Calculations on a tantalum interstitial defect in B1 lead monosulfide with r²SCAN+rVV10 with HSE06 band edges (remark: a lower state may be missing; a further charge may be stable; this method missed its lab check) yield a highest stable charge q of 5 e and a lowest stable defect charge state of 0.00 e.
Calculations on interstitial Pd in zinc-blende InP [F-43m] with DD-RSH-CAM (remark: a lower state may be missing; a further charge may be stable; this method missed its lab check) yield a highest stable charge q of 1 e and a lowest stable defect charge state of 0.00 e.
With r²SCAN with HSE06 band edges, we obtain for In on C's site in C [Fd-3m] (remark: a charge may not be stable; this method missed its lab check) a highest stable charge q of 2 e.
Calculations on a hydrogen interstitial defect in 4H-carborundum with r²SCAN with HSE06 band edges (remark: a lower state may be missing) yield a highest stable charge q of 1 e and a lowest stable defect charge state of -1 e.
With HSE06, we obtain for an oxygen interstitial defect in zinc blende boron nitride (remark: a lower state may be missing; this method missed its lab check) a highest stable charge q of 1 e.
Calculations on tungsten incorporated on the hafnium sublattice in monoclinic hafnium(IV) oxide [#14] with r²SCAN with HSE06 band edges (remark: a further charge may be stable) yield a highest stable charge q of 2 e and a lowest stable defect charge state of -2 e.
With HSE06, we obtain for silicon incorporated on the tin sublattice in cassiterite (tin(IV) oxide) (remark: a charge may not be stable; the carriers may be the host's own) a highest stable charge q of 2 e.
Calculations on niobium incorporated on the tin sublattice in romarchite (tin(II) oxide) with r²SCAN+rVV10 with HSE06 band edges (remark: a charge may not be stable; this method missed its lab check) yield a highest stable charge q of 2 e.